DFT results

[r2SCAN ΔSCF on r2SCAN+rVV10 geometries] bare C54-TiSi2(001), C atom (bonded to H, 2 C and Ru, and to Ti of the surface) of intact adsorbed RuCp2, coverage 0.64 per nm² (remark: not checked against measurements; the thin slab distorts; the surface is metastable, as it has a lower form; partly dissociated, with a bond stretched by over 18%; a bond of the surface opens): work-function-corrected C 1s BE shift (adsorbate-free surface Φ added) relative to C bonded to H, 2 C and Ru in gas-phase Ru(C5H5)2 = -1.93 eV, initial-state part of the C 1s shift (relative to C bonded to H, 2 C and Ru in gaseous RuCp2, after adding the adsorbate-free surface's work function) = 0.49 eV, final-state (screening) part of the C 1s shift (relative to C bonded to H, 2 C and Ru in gaseous RuCp2, after adding the adsorbate-free surface's work function) = -2.42 eV
[PBEsol ΔSCF on r2SCAN+rVV10 geometries] pristine β-Si3N4(0001), C atom (bonded to 3 H and C; 2.0 Å above the adsorbate-free surface's top heavy atom; one of 7 alike) of intact adsorbed Ti(OiPr)4, coverage 0.67 per nm² (remark: not checked against measurements; the surface is metastable, as it has a lower form): core-level C 1s binding-energy shift (relative to C bonded to 3 H and C in gaseous Ti(OiPr)4) = 0.32 eV
[HSE06 ΔSCF on r2SCAN+rVV10 geometries] H/Si(100)-(2×1) (1 ML, one H per dimer atom), C atom (in C5H12CuNO; bonded to H, O and 2 C) of the adsorbed product of the step Si-H* + Cu(dmap)2 → Si-Cu(dmap)* + Hdmap (dmap = 1-dimethylamino-2-propoxo), coverage 0.85 per nm² (remark: not checked against measurements; the product may have lower forms): C 1s BE shift from C with 4 bonded H neighbors in CH4 vapor = -0.49 eV
[PBEsol ΔSCF on HSE06 geometries] SiO2 on (11-20)-oriented SiC (4H polytype), C atom (bonded to 4 Si at 1.85 to 2.15 Å; 3.0 Å from the defect's centre; 3.8 Å into the 4H-SiC from the interface) at a C vacancy (charge -2; 6.9 Å into the 4H-SiC from the interface) in a stack (remark: atoms' shifts narrowly missed their lab check; one small model of the interface): defect-induced shift in the C 1s binding energy of the same atom = -1.35 eV, initial-state part of the defect-induced C 1s BE shift (same atom, with vs. without the defect) = -1.14 eV, screening part of the defect-induced C 1s core-level shift (same atom, with vs. without the defect) = -0.21 eV
[r2SCAN ΔSCF on r2SCAN+rVV10 geometries] hydroxylated m-HfO2(-111) with terminal and bridging OH coverages of 2.3 and 2.3 nm⁻², C atom (in C6H14O3V; bonded to 3 H and C; one of 4 alike) of the adsorbed product of the step O-H* + VO(OiPr)3 → O-VO(OiPr)2* + iPrOH, coverage 0.76 per nm² (remark: not checked against measurements; the product may have lower forms): core-level C 1s binding-energy shift (relative to C bonded to 3 H and C in gaseous VO(OiPr)3) = -0.68 eV, initial-state part of the C 1s shift (relative to C bonded to 3 H and C in gaseous VO(OiPr)3) = 0.21 eV, final-state (screening) part of the C 1s shift (relative to C bonded to 3 H and C in gaseous VO(OiPr)3) = -0.89 eV
[HSE06 ΔSCF on r2SCAN geometries] diamond (C), B on a lattice site next to Ge on a lattice site, charge +1, atom: C with 1 B at 1.53 Å and 3 C at 1.53 to 1.60 Å, 1.5 Å from the defect (remark: such values missed their lab check; one k-point can split like atoms by about 0.3 eV): C 1s core-level shift (CLS) referenced to the ideal bulk crystal = 0.41 eV
[r2SCAN ΔSCF on r2SCAN+rVV10 geometries] dried amorphous SiO2, with strained, exposed Si and 1.4 free OH per nm², C atom (bonded to 3 H and C; 1.1 Å above the adsorbate-free surface's top heavy atom; one of 2 alike) of intact adsorbed SiH2(NEt2)2, coverage 0.69 per nm² (remark: not checked against measurements; one small patch, and a learned potential made the glass; the surface is metastable, as it has a lower form; at best metastable, as a reacted form is lower): C 1s XPS binding-energy shift relative to C bonded to 3 H and C in gaseous bis(diethylamino)silane (BDEAS) = 0.49 eV, initial-state part of the C 1s shift (relative to C bonded to 3 H and C in gaseous SiH2(NEt2)2) = 1.07 eV, final-state (screening) part of the C 1s shift (relative to C bonded to 3 H and C in gaseous SiH2(NEt2)2) = -0.58 eV
[PBEsol ΔSCF on r2SCAN+rVV10 geometries] OH-terminated m-ZrO2(-111) (4.5 bridging OH nm⁻²), C atom (bonded to 3 H and In; 3.5 Å above the adsorbate-free surface's top heavy atom) of intact adsorbed InMe3, coverage 0.75 per nm² (remark: not checked against measurements; a bond of the surface opens): ΔBE(C 1s) vs. C bonded to 3 H and In in InMe3(g) = -1.48 eV
[RPBE ΔSCF on r2SCAN+rVV10 geometries] clean (0001) surface of ruthenium, C atom (in C14H18Ru; bonded to H and 2 C, and to Ru of the surface; C-C 1.43 to 1.47 Å, C-surface Ru 2.19 Å) of reacted Ru(EtCp)2 (rearranged), coverage 0.99 per nm² (remark: not checked against measurements; other products may be lower): core-level C 1s binding-energy shift (relative to C bonded to H, 2 C and Ru in gaseous Ru(EtCp)2, the lower in binding energy of 2 such, after adding the adsorbate-free surface's work function) = -1.10 eV
[RPBE ΔSCF on r2SCAN+rVV10 geometries] (111)-oriented TiN with one NH on every N site of the next growth layer, C atom (bonded to 3 H and C; one of 3 alike) of intact adsorbed AlEt3, coverage 1.08 per nm² (remark: not checked against measurements; an idealized termination; the hole is probably overscreened in this small cell): core-level C 1s binding-energy shift (relative to C bonded to 3 H and C in gaseous AlEt3, after adding the adsorbate-free surface's work function) = -2.87 eV
[r2SCAN ΔSCF on r2SCAN+rVV10 geometries] bare amorphous InGaZnO4 substrate, C atom (in C2H6N; bonded to 3 H and N; one of 2 alike) of reacted Ti(NMe2)4 (split into C6H18N3Ti (on O and Zn) and C2H6N (on Ga)), coverage 0.86 per nm² (remark: not checked against measurements; one small patch, and a learned potential made the glass; other products may be lower): core-level C 1s binding-energy shift relative to C bonded to 3 H and N in gaseous Ti(NMe2)4, a mean over 8 such atoms = 0.24 eV, initial-state part of the C 1s shift (relative to C bonded to 3 H and N in gaseous Ti(NMe2)4, a mean over 8 such atoms) = 1.25 eV, final-state (screening) part of the C 1s shift (relative to C bonded to 3 H and N in gaseous Ti(NMe2)4, a mean over 8 such atoms) = -1.01 eV
[all-electron r2SCAN ΔSCF on r2SCAN+rVV10 geometries] gaseous trifluoroacetic acid (CF3COOH), C atom (bonded to 2 O and C), isolated molecule: C 1s BE shift from C with 4 bonded H neighbors in CH4 vapor = 5.46 eV
[RPBE ΔSCF on r2SCAN+rVV10 geometries] clean (100) surface of copper, C atom (in C6H18N3Sn; bonded to 3 H and N; one of 6 alike) of reacted Sn(NMe2)4 (split into C6H18N3Sn (on Cu) and C2H6N (on Cu)), coverage 0.99 per nm² (remark: not checked against measurements; other products may be lower): vacuum-referenced C 1s binding-energy shift (using the adsorbate-free surface work function) relative to C bonded to 3 H and N in gaseous Sn(NMe2)4 = -1.14 eV
[PBEsol ΔSCF on r2SCAN+rVV10 geometries] pristine InP (110) facet, C atom (in C2H6In; bonded to 3 H and In; C-In 2.17 Å) of the adsorbed product of the step InMe3 → InMe2* + Me*, coverage 0.68 per nm² (remark: not checked against measurements; the product may have lower forms): ΔBE(C 1s) vs. C bonded to 3 H and In in InMe3(g) = -0.67 eV
[HSE06 ΔSCF on r2SCAN+rVV10 geometries] bare hexagonal La2O3(0001), C atom (bonded to 3 H and N; one of 2 alike) of intact adsorbed SiMe3(NMe2), coverage 0.83 per nm² (remark: not checked against measurements; a little less sure, as it converged slowly): C 1s core-level shift relative to C bonded to 3 H and one N in gas-phase SiMe3(NMe2) = -0.66 eV
[r2SCAN ΔSCF on r2SCAN+rVV10 geometries] clean (110) surface of molybdenum, C atom (in C3H11AlN; bonded to 3 H and N; one of 3 alike) of reacted AlH3(NMe3) (split into C3H11AlN (on Mo) and H (on Mo)), coverage 0.89 per nm² (remark: not checked against measurements; other products may be lower; the hole is probably overscreened in this small cell; a charge-transfer final state, so the main line may lie higher): core-level C 1s binding-energy shift (relative to C bonded to 3 H and N in gaseous AlH3(NMe3), after adding the adsorbate-free surface's work function) = 0.06 eV, final-state (screening) part of the C 1s shift (relative to C bonded to 3 H and N in gaseous AlH3(NMe3), after adding the adsorbate-free surface's work function) = -1.61 eV
[PBEsol ΔSCF on r2SCAN+rVV10 geometries] clean (111) surface of platinum, C atom (in C3NiO3; bonded to O and Ni, and to Pt of the surface; one of 2 alike) of the adsorbed product of the step Ni(CO)4 → Ni(CO)3* + CO*, coverage 0.94 per nm² (remark: not checked against measurements; the program warned about the relaxation's electronic state; the product may have lower forms): C 1s CLS with the bare substrate's work function added, vs. gaseous Ni(CO)4 (C site bonded to O and Ni) = -2.16 eV
[PBEsol ΔSCF on r2SCAN geometries] 4H-SiC (space group P63mc), Al on Si's site next to P on C's site, 4H polytype, charge 0, on the C site with 4 Si at 1.89 Å and the Si site with 4 C at 1.88 to 1.89 Å, atom: C with 3 Si at 1.85 Å and 1 Al at 1.94 Å, 1.9 Å from the defect (remark: such values missed their lab check): C 1s core-level shift relative to the same site in the perfect crystal = -0.63 eV, C 1s XPS chemical shift vs. the mean of all carbon sites in the defect-free crystal = -0.66 eV
[HSE06 ΔSCF on r2SCAN+rVV10 geometries] hydroxylated β-Ga2O3(010), with 5.8 terminal OH and 5.8 bridging OH per nm², C atom (in C2H5Ga; bonded to 3 H and C) of the adsorbed product of the step O-H* + O-GaEt2* → (O)2GaEt* + C2H6 (earlier: GaEt3 binds at O-H and loses Et as C2H6), coverage 0.73 per nm² (remark: not checked against measurements; the product may have lower forms): C 1s binding energy shift relative to C bonded to 3 H and C in gas-phase GaEt3 = -0.93 eV
[RPBE ΔSCF on r2SCAN+rVV10 geometries] clean (110) surface of tungsten, C atom (bonded to 3 H and C) of intact adsorbed Pt(MeCp)Me3, coverage 0.88 per nm² (remark: not checked against measurements; partly dissociated, with a bond stretched by over 18%; at best metastable, as a reacted form is lower): core-level C 1s binding-energy shift (relative to C bonded to 3 H and C in gaseous Pt(MeCp)Me3, after adding the adsorbate-free surface's work function) = -1.22 eV
[HSE06 ΔSCF on r2SCAN+rVV10 geometries] clean, dimerized Si0.5Ge0.5(100) with p(2x2) dimer buckling, C atom (in C4H12NSi; bonded to 3 H and N; one of 2 alike) of reacted SiMe2(NMe2)2 (split into C4H12NSi (on Ge and Si) and C2H6N (on Si)), coverage 0.82 per nm² (remark: not checked against measurements; one random arrangement of the alloy; other products may be lower): C 1s BE shift referenced to C attached to 3 H and one N in BDMADMS vapor = -0.10 eV
[PBEsol ΔSCF on r2SCAN+rVV10 geometries] hydroxylated anatase TiO2(001) slab with 4.7 terminally bound OH per nm² of surface, C atom (bonded to H and 2 N; C-N 1.33 Å) of intact adsorbed 1,2,4-triazole, coverage 0.78 per nm² (remark: not checked against measurements; the real surface's full reconstruction is left out): core-level C 1s binding-energy shift (relative to C bonded to H and 2 N in gaseous triazole, 1.32 and 1.34 Å from its heavy neighbours) = -0.48 eV
[HSE06 ΔSCF on r2SCAN+rVV10 geometries] bare amorphous Al2O3 substrate, C atom (bonded to 2 H, C and S) of intact adsorbed EtSH, coverage 0.90 per nm² (remark: not checked against measurements; one small patch, and a learned potential made the glass; at best metastable, as a reacted form is lower): core-level C 1s binding-energy shift relative to C bonded to 2 H, C and S in gaseous EtSH = 0.37 eV
[PBEsol ΔSCF on r2SCAN+rVV10 geometries] pristine AlN (10-10) facet, C atom (bonded to H and 2 C, and to N of the surface) of intact adsorbed Ru(EtCp)2, coverage 0.59 per nm² (remark: not checked against measurements; partly dissociated, with a bond stretched by over 18%): core-level C 1s binding-energy shift (relative to C bonded to H, 2 C and Ru in gaseous Ru(EtCp)2, 1.43, 1.43 and 2.18 Å from its heavy neighbours) = 0.79 eV